Rh₂Ti, film, in (010) orientation,, about 12 Å thick, with Mn for the outermost Ti; HSE; net moment 0.61 μB/atom
Fe₂GdB₂ [I4/mmm]; HSEsol; net moment 1.89 μB/atom
CuFeO [P4/nmm]; rVV10 (remark: not the ground state); net moment 1.13 μB/atom
Hg₂ZnCo₃Zr₃ [Amm2]; HSE; net moment 0.33 μB/atom
MnLa₂MgO₆(112̄0) slab [R3̄], 11.0 Å film; HISS; net moment 0.30 μB/atom
SnCo₂U₂(100) slab [P4/mbm], 3.6 Å film; optPBE-vdW; net moment 0.92 μB/atom
Zn₆NiMn [P4/mmm]; rev-vdW-DF2; net moment 0.34 μB/atom
NiRu₃Y₄, film, in (100) orientation,, about 7 Å thick ({110} on the underlying cubic axes), with Co for the outermost Ni; GGA-PBEsol; net moment 0.13 μB/atom
NiRh3Ag2Cu6 [I4mm]; HSE; net moment 0.28 μB/atom
neptunyl fluoride [R3̄m], nanosheet, 2 layers; rVV10; net moment 0.20 μB/atom
Ni₂PdPt(112̄0) slab [R3̄m], 6.7 Å film; r²SCAN; net moment 0.67 μB/atom
NiCs₂Cl₅(100) slab [I4mm], 7.2 Å film; GGA-PBEsol; net moment 0.12 μB/atom
Cu₃PtCo₃(112̄0) slab [R3m], 5.1 Å film; r²SCAN; net moment 0.89 μB/atom
Fe₄ZrGe₂ [P4₂/mnm]; HISS; net moment 1.64 μB/atom
NdOBr [P4/nmm]; LDA (VWN); net moment 1.00 μB/atom
β-nickel pyrophosphate(110) slab, 9.9 Å film; BEEF-vdW (remark: not the ground state); net moment 0.36 μB/atom
Ga₈Zn₄Mn [Immm]; r²SCAN; net moment 0.23 μB/atom
WNi2 [P6/mmm], (10-10) surface, 3.5 Å film; PBEsol+SOC; net moment 0.49 μB/atom
Ni₂Co₇Ir(100) slab [C2/m], 6.2 Å film; r²SCAN; net moment 1.54 μB/atom
MnTiF6 [Fm-3m]; r2SCAN+rVV10; net moment 0.62 μB/atom
Fe2Co3Ge [P-3m1], (10-10) surface, 10.3 Å film; r²SCAN; net moment 1.79 μB/atom
Pd₃Np [P6₃/mmc]; r²SCAN; net moment 0.85 μB/atom
Rb2MnCu2Te4, (110) film, about 8 Å thick (on the ordered crystal's own axes), with Se for the outermost Te; SOGGA; net moment 0.33 μB/atom
GaNi₈Pt₂ [C2/m]; HSE; net moment 0.62 μB/atom
VHfO₄ [P2₁/c]; GGA-PBEsol; net moment 0.17 μB/atom
FeCo3Pd3 [Imm2], (010) surface, 5.3 Å film; HSE (remark: doubtful: the run may have ended in a false, metastable or unconverged electronic or spin state); net moment 1.52 μB/atom
RhLaBa₂O₆ [Fm3̄m]; GGA-PBEsol; net moment 0.20 μB/atom
Zn₆TiSc₂(101̄0) slab [P6/mmm], 6.4 Å film; r²SCAN; net moment 0.40 μB/atom
VBa₂S₄(100) slab [I4/mmm], 11.5 Å film; HSE; net moment 0.14 μB/atom
TiCo2Al3 [P4/mmm], (110) surface, 4.0 Å film; r²SCAN; net moment 0.47 μB/atom
CrNbTe₅(100) slab [P2₁/m], 8.8 Å film; HSE; net moment 0.30 μB/atom
CrTa₄(100) slab [I4/m], 3.6 Å film; SCAN+rVV10; net moment 0.76 μB/atom